Simulation summary

Calculations on In2MgN4Si [No. 121] (+2.4% (001) biaxial strain) with HSE yield a lattice constant a of 4.896 Å, a lattice constant c of 8.708 Å, a density of 5.378 g/cm³, a mean distance to the nearest neighbour of 1.912 Å, a shortest distance from Si to its first shell of neighbours of 1.767 Å and a longest distance from Si to its first shell of neighbours of 1.767 Å. With HSE, we obtain for scheelite-type barium tungstate [No. 88] a lattice constant a of 5.660 Å, a lattice constant c of 12.72 Å, a density of 6.280 g/cm³, a mean distance to the nearest neighbour of 1.945 Å, a shortest distance from O to its first shell of neighbours of 1.783 Å and a longest distance from O to its first shell of neighbours of 1.783 Å. Experiment gives BaWO4 (I41/a) a = 5.65, c = 12.725 Å (tetragonal) and a density of 6.4 g/cm³ (tetragonal). With r²SCAN, we obtain for Cu3Ir2Mo3 [No. 155] a lattice constant a of 7.121 Å, a lattice constant c of 7.649 Å, a density of 12.80 g/cm³ and a mean distance to the nearest neighbour of 2.506 Å. Calculations on Ta5VCo10 [Immm] (+3% biaxial strain in the (001) plane) with GGA-PBEsol yield a lattice constant a of 6.929 Å, a lattice constant b of 7.917 Å, a lattice constant c of 7.447 Å, a density of 12.56 g/cm³, a mean distance to the nearest neighbour of 2.484 Å and a shortest distance from V to its first shell of neighbours of 2.458 Å.